First-principles data

crystal & symmetry & case & functional & result & measured \\
\hline
LiSr2MnH6 & P-3m1 & - & r2SCAN+rVV10 & density 3.71 g/cm³; energy above competing phases 53 meV/atom; cohesive energy 2.79 eV/atom & - \\
BaIrAs & P2$_1$3 & - & r2SCAN+rVV10 & density 9.07 g/cm³; energy above competing phases -18 meV/atom; cohesive energy 5.21 eV/atom; states at Fermi level 0.26 per eV per atom & - \\
Li$_3$Mg$_3$P$_2$N & I-4m2 & - & DFT-r2SCAN & density 2.18 g/cm³; energy above competing phases 119 meV/atom; cohesive energy 3.15 eV/atom & - \\
YBiSb2O8 & C2 & - & DFT-r2SCAN & density 7.17 g/cm³; energy above competing phases 58 meV/atom; cohesive energy 4.87 eV/atom & - \\
Cs$_3$MgBr$_5$ & I4/mcm & - & DFT-r2SCAN & density 3.76 g/cm³; energy above competing phases -4 meV/atom; cohesive energy 3.12 eV/atom & - \\
Hg$_2$SCN & C2/m & - & r2SCAN+D4 & density 7.06 g/cm³ & - \\
BiSbCl4 & P21 & - & r2SCAN+rVV10 & density 4.44 g/cm³; cohesive energy 2.70 eV/atom & - \\
zirconium titanate & Pc & - & DFT-r2SCAN & density 5.23 g/cm³; energy above competing phases 8 meV/atom; cohesive energy 7.15 eV/atom & ZrTiO4 (orthorhombic, Pbcn): density = 5.15 g/cm³ (theoretical density from unit cell) \\
ZnGa$_4$P$_4$S & Imm2 & - & DFT-r2SCAN & density 4.12 g/cm³; energy above competing phases 26 meV/atom; cohesive energy 3.52 eV/atom & - \\
Li$_2$NiCoO$_4$ & P2/c & - & r2SCAN+U & density 4.98 g/cm³; energy above competing phases 5 meV/atom & - \\
Na$_2$AuP & Cmcm & - & DFT-r2SCAN & density 5.28 g/cm³ & - \\
YTe$_2$Se & Cmcm & - & r2SCAN+rVV10 & density 6.31 g/cm³; energy above competing phases 28 meV/atom; cohesive energy 4.26 eV/atom; states at Fermi level 0.15 per eV per atom & - \\
Li$_3$Tc$_2$Si$_4$ & P-3m1 & - & DFT-PBEsol & density 4.55 g/cm³; states at Fermi level 0.52 per eV per atom & - \\
Cs2BiBr6 & Fm-3m & - & r2SCAN+rVV10 & density 4.93 g/cm³; energy above competing phases 30 meV/atom; cohesive energy 2.77 eV/atom; states at Fermi level 0.42 per eV per atom & - \\
HoThSbO$_2$ & P4/mmm & - & DFT-r2SCAN & density 9.30 g/cm³ & - \\
Li$_4$TlSe & Cmcm & - & DFT-PBE & density 4.56 g/cm³; energy above competing phases 38 meV/atom; cohesive energy 2.56 eV/atom; states at Fermi level 0.15 per eV per atom & - \\
KNa$_2$AuO$_2$ & Pnnm & - & DFT-r2SCAN & density 4.86 g/cm³; energy above competing phases -22 meV/atom; cohesive energy 3.23 eV/atom & - \\
NaAgO2 & Pnma & - & r2SCAN+rVV10 & density 5.35 g/cm³; energy above competing phases 76 meV/atom; cohesive energy 3.27 eV/atom & - \\
ThIr$_2$Si$_2$ & I4/mmm & - & DFT-r2SCAN & density 13.03 g/cm³; energy above competing phases 37 meV/atom; cohesive energy 7.03 eV/atom; states at Fermi level 0.35 per eV per atom & - \\
RaSrZr$_2$O$_6$ & P4/mmm & - & r2SCAN+rVV10 & density 6.71 g/cm³; cohesive energy 6.87 eV/atom & - \\
Si$_2$H(OH) & Cm & - & r2SCAN+rVV10 & density 1.67 g/cm³; energy above competing phases 334 meV/atom; cohesive energy 4.02 eV/atom & Si2H(OH) (phase not stated): density = 1.32 g/cm³ (293 K) \\
CsAuI2Br & I4/mmm & - & r2SCAN+rVV10 & density 5.79 g/cm³; energy above competing phases -1 meV/atom; cohesive energy 2.69 eV/atom & - \\
NiBi$_6$Br & Cm & no spin & r2SCAN+rVV10 & density 9.23 g/cm³; cohesive energy 2.81 eV/atom; states at Fermi level 0.269 per eV per atom & - \\
BiPoF & R-3m & - & vdW-DF-cx & density 8.98 g/cm³ & - \\